Q: What does PBEsol give for the band of the antisymmetric deformation of CH3 bonded to Hf (2 modes per cell) at the reacting site after the step O-H* + Hf(MeCp)2Me(OMe) → O-Hf(MeCp)2Me* + MeOH on (101)-oriented alpha-cristobalite SiO2 with 4.9 Q3 Si-OH surface sites per nm² (cell covering 1.6 square nanometres) (remark: not checked against measurements; the product may have lower forms)?
A: The infrared intensity (per cell, field normal to the surface) is 3.6 km/mol.